First-principles data

monoclinic CuYKSe3 (P2_1/m) by r2SCAN+rVV10 -> interband part of Im ε(ω) at a photon energy of 0.5 eV 11, interband part of Im ε(ω) at a photon energy of 0.75 eV 4.1, interband part of Im ε(ω) at a photon energy of 1 eV 2.5, interband part of Im ε(ω) at a photon energy of 1.25 eV 1.7, interband part of Im ε(ω) at a photon energy of 1.5 eV 1.8, interband part of Im ε(ω) at a photon energy of 2 eV 1.8
trigonal PdIrRh (P-3m1) by r²SCAN -> interband part of Im ε(ω) at a photon energy of 0.5 eV 207, interband part of Im ε(ω) at a photon energy of 0.75 eV 152, interband part of Im ε(ω) at a photon energy of 1 eV 72, interband part of Im ε(ω) at a photon energy of 1.25 eV 45, interband part of Im ε(ω) at a photon energy of 1.5 eV 38, interband part of Im ε(ω) at a photon energy of 2 eV 27